Ru(0001)/amorphous SiO₂/Ru(0001) with an excess of 1.1 O atoms nm⁻², O atom (bonded to 1 Si at 1.58 Å and 1 Ru at 2.00 Å with an angle of 119°; 2.0 Å into the amorphous SiO2 from the electrode's outer plane) in a stack / r²SCAN ΔSCF (remark: atoms' shifts narrowly missed their lab check; one small model of the interface; the shift's zero is unsure by a few tenths of an eV) / core-level O 1s binding-energy shift (relative to the mean line 3 to 5.5 Å from the metal in the amorphous SiO2) -2.15 eV
c-In₂O₃, lithium replacing indium, charge 0, on the In site with 6 O at 2.13 to 2.23 Å, atom: O with 1 O at 1.51 Å, 1 Li at 2.10 Å and 2 In at 2.32 to 2.36 Å, 2.1 Å from the defect / r²SCAN ΔSCF (remark: such values missed their lab check) / core-level O 1s binding-energy shift (relative to the perfect crystal) 1.80 eV / initial-state part of the O 1s shift (relative to the perfect crystal) 1.61 eV / final-state (screening) part of the O 1s shift (relative to the perfect crystal) 0.19 eV
clean α-Al₂O₃(0001), O atom (in C4H10AlO; bonded to C and Al, and to Al of the surface) of reacted AlMe2(OiPr) (split into C4H10AlO (on Al and O) and CH3 (on Al)), surface concentration Γ = 0.73 nm⁻² / r²SCAN ΔSCF on r²SCAN+rVV10 geometries (remark: not checked against measurements; other products may be lower) / core-level O 1s binding-energy shift (relative to O bonded to C and Al in gaseous AlMe2(OiPr)) 0.75 eV / initial-state part of the O 1s shift (relative to O bonded to C and Al in gaseous AlMe2(OiPr)) 1.68 eV / final-state (screening) part of the O 1s shift (relative to O bonded to C and Al in gaseous AlMe2(OiPr)) -0.93 eV
a-In–Ga–Zn–O with cation ratio In:Ga:Zn = 2:3:1, O atom (of a hydroxyl; neighbours Zn at 2.02 Å (which has 5 O), In at 2.29 Å (5 O), In at 2.34 Å (4 O); H at 0.985 Å; 0.99 Å from the defect) at interstitial H (charge -1; as a hydroxyl; nearest metals Zn at 2.4 Å, In at 2.5 Å, In at 2.5 Å, In at 2.6 Å and In at 2.9 Å) / r²SCAN ΔSCF (remark: a learned potential made the glass; metals trap two of the electrons, and in HSE06 such forms are almost never as stable as charge +1; includes a lasting rearrangement of the glass; without the cell's charged background, about 0.2 eV higher per unit of positive charge) / core-level O 1s binding-energy shift (relative to its element's mean in the defect-free film) 0.34 eV
amorphous oxide of In and Zn in the atomic ratio 2:1, O atom (neighbours Zn at 1.97 Å (which has 4 O), In at 2.11 Å (4 O), In at 2.17 Å (6 O); 2.33 Å from the defect) at an O vacancy (charge +2; the missing O was bonded to 3 In and 1 Zn; nearest metals In at 2.1 Å, In at 2.2 Å, Zn at 2.3 Å, In at 2.7 Å and Zn at 3.2 Å) / r²SCAN ΔSCF (remark: not checked against measurements; a learned potential made the glass; includes a lasting rearrangement of the glass; without the cell's charged background, about 0.2 eV higher per unit of positive charge) / core-level O 1s binding-energy shift (relative to its element's mean in the defect-free film) 0.13 eV
all-amorphous Al₂O₃-on-InGaZn₄O₇ stack, O atom (bonded to 1 Al at 1.78 Å, 1 Ga at 1.84 Å and 1 Zn at 2.03 Å; 3.4 Å from the defect's centre; 1.2 Å into the amorphous InGaZn4O7 from the interface) at an O vacancy with added NH (charge 0; at the interface) in a stack / PBEsol ΔSCF on HSE06 geometries (remark: atoms' shifts narrowly missed their lab check; one small model of the interface; includes a wider rearrangement of the stack; atoms move off their sites) / core-level O 1s binding-energy shift (relative to the same atom without the defect) -1.22 eV / initial-state part of the O 1s shift (relative to the same atom without the defect) -1.39 eV / final-state (screening) part of the O 1s shift (relative to the same atom without the defect) 0.17 eV
SiO₂-capped Si₀.₅Ge₀.₅(001) pseudomorphically strained to silicon, O atom (bonded to 2 Si at 1.61 to 1.67 Å with an angle of 134°; 3.0 Å from the defect's centre; 1.4 Å into the amorphous SiO2 from the interface) at a Si dangling bond (backed by two Si and one Ge, a centre of the Pb family) with B in place of the Si (charge -1; spin moment 1 μB; 1.1 Å into the Si0.5Ge0.5 from the interface) in a stack / r²SCAN ΔSCF on HSE06 geometries (remark: atoms' shifts narrowly missed their lab check; one small model of the interface; the alloy is an ordered stand-in; the mean of any spin-split line) / core-level O 1s binding-energy shift (relative to the mean line inside the amorphous SiO2 without the defect) -1.41 eV
beta-Ga2O3 (space group C2/m), Zn on Ga's site next to interstitial H, charge 0, on the Ga site with 4 O at 1.84 to 1.87 Å, atom: O with 1 H at 1.03 Å, 2 Ga at 1.90 to 2.03 Å and 1 Zn at 2.05 Å, 1.0 Å from the defect / HSE06 ΔSCF on r²SCAN geometries (remark: such values missed their lab check) / core-level O 1s binding-energy shift (relative to the same site in the perfect crystal) 1.36 eV / core-level O 1s binding-energy shift (relative to the mean over O's sites in the perfect crystal) 1.49 eV
InGaZnO₄ (space group P2/m), aluminum replacing gallium next to fluorine in an interstitial position, Ga and Zn ordered in rows, charge -1, atom: O with 1 Ga at 1.81 Å, 1 Al at 1.90 Å, 2 Zn at 2.18 Å and 1 F at 2.27 Å, 1.9 Å from the defect / PBEsol ΔSCF on r²SCAN geometries (remark: such values missed their lab check) / core-level O 1s binding-energy shift (relative to the same site in the perfect crystal) -1.00 eV / core-level O 1s binding-energy shift (relative to the mean over O's sites in the perfect crystal) -0.73 eV
a-In–Ga–Zn–O with cation ratio In:Ga:Zn = 2:2:1, O atom (neighbours Ga at 1.84 Å (which has 4 O), Zn at 1.94 Å (4 O), Ga at 1.97 Å (5 O)), no defects, quench #2 / LAK ΔSCF on r²SCAN geometries (remark: not checked against measurements; a learned potential made the glass) / core-level O 1s binding-energy shift (relative to its element's mean in the defect-free film) -0.15 eV
amorphous In-Ga-Zn oxide (In:Ga:Zn = 3:1:2), O atom (neighbours Zn at 1.99 Å (which has 4 O), In at 2.14 Å (5 O), In at 2.30 Å (5 O), In at 2.39 Å (4 O); 2.97 Å from the defect) at an O vacancy (charge 0; the missing O was bonded to 3 In and 1 Zn; nearest metals Zn at 1.5 Å, In at 2.0 Å, In at 2.4 Å, In at 2.7 Å and In at 3.4 Å) / LAK ΔSCF on r²SCAN geometries (remark: not checked against measurements; a learned potential made the glass; includes a lasting rearrangement of the glass) / core-level O 1s binding-energy shift (relative to its element's mean in the defect-free film) -0.51 eV
monoclinic HfO2(001) on amorphous SiO2, O atom (bonded to 1 Si at 1.71 Å and 2 Hf at 2.08 to 2.12 Å; 2.0 Å from the defect's centre; 0.1 Å into the monoclinic HfO2 from the interface) at an O vacancy (charge -1; spin moment 1 μB; 0.2 Å into the monoclinic HfO2 from the interface) in a stack / PBEsol ΔSCF on HSE06 geometries (remark: atoms' shifts narrowly missed their lab check; one small model of the interface; the mean of any spin-split line) / core-level O 1s binding-energy shift (relative to the same atom without the defect) -0.71 eV
B4 ZnO, selenium replacing oxygen, charge 0, atom: O with 4 Zn at 1.98 to 1.99 Å, 5.2 Å from the defect / r²SCAN ΔSCF (remark: such values missed their lab check) / core-level O 1s binding-energy shift (relative to the perfect crystal) 0.03 eV / initial-state part of the O 1s shift (relative to the perfect crystal) 0.08 eV / final-state (screening) part of the O 1s shift (relative to the perfect crystal) -0.05 eV
all-amorphous HfO₂-on-InGaZnO₄ stack, O atom (bonded to 3 Ga at 1.87 to 1.92 Å; 3.0 Å from the defect's centre; 4.6 Å into the amorphous InGaZnO4 from the interface) at an O vacancy (charge +2; 6.5 Å into the amorphous InGaZnO4 from the interface) in a stack / HSE06 ΔSCF (remark: atoms' shifts narrowly missed their lab check; one small model of the interface) / core-level O 1s binding-energy shift (relative to the mean line inside the amorphous InGaZnO4 without the defect) 1.38 eV
a-In–Ga–Zn–O with cation ratio In:Ga:Zn = 5:1:3, O atom (of a hydroxyl; neighbours Zn at 2.04 Å (which has 4 O), Zn at 2.11 Å (4 O), In at 2.30 Å (5 O); H at 0.991 Å; 0.99 Å from the defect) at an O vacancy holding two H (charge +2; as one H on metal and a hydroxyl; the missing O was bonded to 2 In and 1 Zn; nearest metals In at 2.0 Å, In at 2.1 Å, Zn at 2.3 Å, In at 3.2 Å and Zn at 3.3 Å) / r²SCAN ΔSCF (remark: a learned potential made the glass; without the cell's charged background, about 0.2 eV higher per unit of positive charge) / core-level O 1s binding-energy shift (relative to its element's mean in the defect-free film) 1.46 eV
all-amorphous Al₂O₃-on-InGa₃Zn₂O₈ stack, O atom (bonded to 1 H at 0.99 Å, 1 Al at 1.83 Å and 1 Ga at 1.96 Å; bonded to the added H; at the interface) at an O vacancy with added 2 H (charge +4; 0.7 Å into the amorphous InGa3Zn2O8 from the interface) in a stack / r²SCAN ΔSCF on HSE06 geometries (remark: atoms' shifts narrowly missed their lab check; one small model of the interface; includes a wider rearrangement of the stack; the passivant doesn't stay bonded at the defect) / core-level O 1s binding-energy shift (relative to the same atom without the defect) 3.18 eV
a-In–Ga–Zn–O with cation ratio In:Ga:Zn = 2:1:2, O atom (neighbours Zn at 1.92 Å (which has 4 O), Zn at 1.94 Å (4 O), In at 2.01 Å (4 O); 3.12 Å from the defect) at an O vacancy (charge +2; the missing O was bonded to 3 In; nearest metals In at 2.5 Å, In at 2.5 Å, In at 2.5 Å, In at 3.3 Å and Zn at 3.4 Å) / r²SCAN ΔSCF (remark: not checked against measurements; a learned potential made the glass; includes a lasting rearrangement of the glass; without the cell's charged background, about 0.2 eV higher per unit of positive charge) / core-level O 1s binding-energy shift (relative to its element's mean in the defect-free film) 0.05 eV
pristine ruthenium (0001) substrate, O atom (in C5H7O2; bonded to C, and to Ru of the surface; O-C 1.25 Å, O-surface Ru 2.13 Å) of the adsorbed product of the step Cu(acac)2 → Cu(acac)* + acac*, surface concentration Γ = 0.99 nm⁻² / r²SCAN ΔSCF on r²SCAN+rVV10 geometries (remark: not checked against measurements; the product may have lower forms) / core-level O 1s binding-energy shift (relative to O bonded to 2 H in gaseous H2O, after adding the adsorbate-free surface's work function) -3.55 eV / initial-state part of the O 1s shift (relative to O bonded to 2 H in gaseous H2O, after adding the adsorbate-free surface's work function) 1.74 eV / final-state (screening) part of the O 1s shift (relative to O bonded to 2 H in gaseous H2O, after adding the adsorbate-free surface's work function) -5.29 eV
monoclinic HfO2(010) between W(110) electrodes, O atom (bonded to 3 Hf at 2.04 to 2.12 Å; 4.3 Å into the monoclinic HfO2(010) from the electrode's outer plane) in a stack / LAK ΔSCF on r²SCAN geometries (remark: atoms' shifts narrowly missed their lab check; one small model of the interface; the shift's zero is unsure by a few tenths of an eV) / core-level O 1s binding-energy shift (relative to the mean line 3 to 5.5 Å from the metal in the monoclinic HfO2(010)) -0.30 eV
bare TiN(100), O atom (bonded to H and C; donating an H bond to N) of intact adsorbed HCOOH, coverage 0.86 per nm² / PBEsol ΔSCF on r²SCAN+rVV10 geometries (remark: not checked against measurements; at best metastable, as a reacted form is lower) / core-level O 1s binding-energy shift (relative to O bonded to H and C in gaseous HCOOH, after adding the adsorbate-free surface's work function) -4.54 eV
amorphous oxide of In and Zn in the atomic ratio 1:2, O atom (of a hydroxyl; neighbours Zn at 1.99 Å (which has 4 O), Zn at 2.04 Å (4 O), Zn at 2.06 Å (4 O); H at 0.969 Å; 0.97 Å from the defect) at interstitial H (charge -1; as a hydroxyl; nearest metals Zn at 2.5 Å, Zn at 2.5 Å, In at 2.5 Å, Zn at 2.6 Å and Zn at 2.8 Å) / LAK ΔSCF on r²SCAN geometries (remark: a learned potential made the glass; metals trap two of the electrons, and in HSE06 such forms are almost never as stable as charge +1; without the cell's charged background, about 0.2 eV higher per unit of positive charge) / core-level O 1s binding-energy shift (relative to its element's mean in the defect-free film) 2.20 eV
all-amorphous Al₂O₃-on-InGaZnO₄ stack, O atom (bonded to 3 Al at 1.79 to 1.82 Å; 4.4 Å from the defect's centre; 0.8 Å into the amorphous Al2O3 from the interface) at an O vacancy (charge 0; 5.1 Å into the amorphous Al2O3 from the interface) in a stack / HSE06 ΔSCF (remark: atoms' shifts narrowly missed their lab check; one small model of the interface; the band offset between the layers probably has the wrong sign) / core-level O 1s binding-energy shift (relative to the mean line inside the amorphous InGaZnO4 without the defect) 0.58 eV
amorphous oxide of In and Ga in the atomic ratio 1:5, O atom (neighbours Ga at 1.81 Å (which has 4 O), Ga at 1.92 Å (3 O), In at 2.12 Å (5 O); 2.17 Å from the defect) at an O vacancy (charge 0; the missing O was bonded to 4 Ga; nearest metals Ga at 1.3 Å, Ga at 1.6 Å, Ga at 2.3 Å, Ga at 2.3 Å and Ga at 3.4 Å) / r²SCAN ΔSCF (remark: not checked against measurements; a learned potential made the glass) / core-level O 1s binding-energy shift (relative to its element's mean in the defect-free film) -0.02 eV
HfO₂/SiO₂ bilayer on (110) silicon, O atom (bonded to 1 H at 0.97 Å and 2 Hf at 2.08 to 2.10 Å; bonded to the added H; 1.6 Å into the amorphous HfO2 from the SiO2/HfO2 interface nearest the channel's lower face) at interstitial H (charge +1; 1.0 Å into the amorphous HfO2 from the SiO2/HfO2 interface nearest the channel's lower face) in a stack / HSE06 ΔSCF (remark: atoms' shifts narrowly missed their lab check; one small model of the interface) / core-level O 1s binding-energy shift (relative to the same atom without the defect) 2.71 eV
ordered Hf₀.₅Zr₀.₅O₂ (space group Pc), yttrium replacing hafnium next to an oxygen vacancy, polar orthorhombic phase, Hf and Zr in alternate (001) planes, charge +1, on the O site with 2 Hf at 2.04 to 2.13 Å and 1 Zr at 2.17 Å, atom: O with 2 Zr at 2.12 to 2.24 Å, 1 Hf at 2.17 Å and 1 Y at 2.27 Å, 2.3 Å from the defect / r²SCAN ΔSCF (remark: such values missed their lab check) / core-level O 1s binding-energy shift (relative to the same site in the perfect crystal) -0.15 eV / core-level O 1s binding-energy shift (relative to the mean over O's sites in the perfect crystal) 0.07 eV / initial-state part of the O 1s shift (relative to the same site in the perfect crystal) -0.15 eV / final-state (screening) part of the O 1s shift (relative to the same site in the perfect crystal) 0.00 eV
hydroxylated monoclinic HfO2(-111), with 2.3 terminal OH and 2.3 bridging OH per nm², O atom (bonded to H and O; donating an H bond to O) of intact adsorbed H2O2, coverage 0.76 per nm² / HSE06 ΔSCF on r²SCAN+rVV10 geometries (remark: not checked against measurements; less sure, as electrons probably drifted into a level that the hole pulls down) / core-level O 1s binding-energy shift (relative to O bonded to H and O in gaseous H2O2) -2.23 eV
amorphous Al2O3 on amorphous SiO2, O atom (bonded to 2 Al at 1.71 to 1.76 Å with an angle of 128°; 3.6 Å from the defect's centre; 3.6 Å into the amorphous Al2O3 from the interface) at an O vacancy (charge -2; 4.4 Å into the amorphous Al2O3 from the interface) in a stack / HSE06 ΔSCF (remark: atoms' shifts narrowly missed their lab check; one small model of the interface; includes a wider rearrangement of the stack) / core-level O 1s binding-energy shift (relative to the same atom without the defect) -2.47 eV
all-amorphous HfO₂-on-In₂O₃ stack, mean line of the regular O atoms inside the amorphous HfO2 in a stack / HSE06 ΔSCF (remark: one small model of the interface; includes this model's interface dipole) / core-level O 1s binding-energy shift (relative to the mean line inside the amorphous In2O3) 0.18 eV
SiO2 on Si(001) (model 2), O atom (bonded to 2 Si at 1.62 to 1.64 Å with an angle of 139°; 3.2 Å from the defect's centre; 1.6 Å into the amorphous SiO2 from the interface) at a Si dangling bond (backed by three Si, a centre of the Pb family) (charge -1; 1.2 Å into the Si from the interface) in a stack / HSE06 ΔSCF (remark: atoms' shifts narrowly missed their lab check; one small model of the interface) / core-level O 1s binding-energy shift (relative to the mean line inside the amorphous SiO2 without the defect) -1.41 eV
SiO2 on Si0.75Ge0.25(001) strained to Si, O atom (bonded to 2 Si at 1.61 to 1.62 Å with an angle of 157°; 4.7 Å into the amorphous SiO2 from the interface) in a stack / HSE06 ΔSCF (remark: atoms' shifts narrowly missed their lab check; one small model of the interface; the alloy is an ordered stand-in) / core-level O 1s binding-energy shift (relative to the mean line inside the amorphous SiO2) 0.14 eV
a-In–Ga–Zn–O with cation ratio In:Ga:Zn = 2:1:1, O atom (neighbours Ga at 1.86 Å (which has 4 O), In at 2.25 Å (4 O), Zn at 2.25 Å (4 O), In at 2.29 Å (6 O); 2.45 Å from the defect) at an O vacancy (charge 0; the missing O was bonded to 1 In, 1 Ga and 1 Zn; nearest metals Ga at 1.5 Å, In at 1.7 Å, Zn at 2.0 Å, Ga at 3.1 Å and Zn at 3.5 Å) / HSE06 ΔSCF on r²SCAN geometries (remark: not checked against measurements; a learned potential made the glass) / core-level O 1s binding-energy shift (relative to its element's mean in the defect-free film) 0.15 eV
Al₂O₃ film on the GaN(0001) substrate, O atom (bonded to 3 Al at 1.76 to 1.85 Å; 5.2 Å into the amorphous Al2O3 from the interface at the Ga face (0001) of GaN) in a stack / r²SCAN ΔSCF on HSE06 geometries (remark: atoms' shifts narrowly missed their lab check; one small model of the interface; the glass has partly ordered) / core-level O 1s binding-energy shift (relative to the mean line inside the amorphous Al2O3) -0.08 eV